crystal  system  theory  remark  ⁶⁷Zn NMR quadrupolar coupling parameter C_Q [MHz]
amorphous phase of InGaZnO4 (270 K/ps quench)  Zn atom (bonded to 4 O; 2.67 Å from the defect) at interstitial H (charge +1; as a hydroxyl; nearest metals In at 2.5 Å, Zn at 2.5 Å, Zn at 2.7 Å, Zn at 2.7 Å and In at 2.7 Å)  HSE06 on r²SCAN geometries  such values missed their lab check; a learned potential made the glass  26.0